Calculated properties

NbMo (Cmmm)
functional: HSE06 hybrid DFT
density of states within about 0.2 eV of the Fermi level: 0.548 states/eV per atom
mean Fermi velocity: 8.373 10⁵ m/s